DFT results

Calculations on an O atom (bonded to 1 Ga and 2 Zn; 3.12 Å from the defect) at interstitial H (charge -1; as H on metal; nearest metals Ga at 1.6 Å, Ga at 2.1 Å, Zn at 3.3 Å, In at 3.3 Å and Ga at 3.3 Å) in InGaZnO4 in the amorphous state with r²SCAN (remark: such values missed their lab check; a learned potential made the glass; usually not the lowest form at this charge) yield a ¹⁷O quadrupolar coupling constant C_Q of 4.92 MHz and an electric-field-gradient (EFG) asymmetry η of 0.18.
With LAK on r2SCAN geometries, we obtain for an O atom (bonded to 2 In, 1 Ga and 1 Zn; to 2 In and 1 Ga without the defect; 3.28 Å from the defect) at interstitial H (charge +1; as a hydroxyl; nearest metals Zn at 2.3 Å, Zn at 2.3 Å, In at 2.6 Å, In at 2.9 Å and In at 3.0 Å) in amorphous In-Ga-Zn oxide (In:Ga:Zn = 3:1:2) (remark: such values missed their lab check; a learned potential made the glass) a ¹⁷O quadrupolar coupling constant C_Q of 1.79 MHz.
Calculations on an O atom (bonded to 2 In and 2 Ga at 1.97 to 2.27 Å) in amorphous In-Ga-Zn oxide (In:Ga:Zn = 10:1:1) (defect-free, quenched sample 3) with HSE06 on r2SCAN geometries (remark: such values missed their lab check; a learned potential made the glass) yield a ¹⁷O quadrupolar coupling constant C_Q of 1.82 MHz.
With LAK on r2SCAN geometries, we obtain for an O atom (bonded to 3 Ga and 1 Zn; 2.89 Å from the defect) at an O vacancy holding two H (charge +2; as one H on metal and a hydroxyl; the missing O was bonded to 1 Ga and 3 Zn; nearest metals Ga at 1.7 Å, Zn at 2.1 Å, Zn at 2.2 Å, Zn at 2.7 Å and Ga at 3.0 Å) in a-In–Ga–Zn–O with cation ratio In:Ga:Zn = 1:3:2 (remark: such values missed their lab check; a learned potential made the glass; includes a lasting rearrangement of the glass; the sign means little, as η is near 1) a ¹⁷O quadrupolar coupling constant C_Q of -2.74 MHz.